Simulation summary

| Formula | Case | Functional | Remark | log10 of the site-normalized net reaction rate in s⁻¹ at 150 °C, with competing channels neglected | log10 of the site-normalized net reaction rate in s⁻¹ at 250 °C, with competing channels neglected | log10 of the site-normalized net reaction rate in s⁻¹ at 350 °C, with competing channels neglected |
|---|---|---|---|---|---|---|
| amorphous SiO2 with 4.1 OH per nm² | reaction O-[C4H12NSi]* + Hf(NMe2)4 → O-Hf(NMe2)3* + [C4H12NSi]NMe2 (Hf(NMe2)4 = tetrakis(dimethylamido)hafnium) at a full inhibitor layer of bis(dimethylamino)dimethylsilane (bound by SiMe2(NMe2)2 + H* → SiC4H12N* + C2H7N; 2.1 per nm²), 1.45 nm² cell, gas at 10 Pa | transition-state theory on ωB97M-V//r2SCAN+rVV10 | not checked against measurements; one patch of a glass that a learned potential made; the slab has a lower form; with estimated vibrations | -15.7 | -13.5 | -11.9 |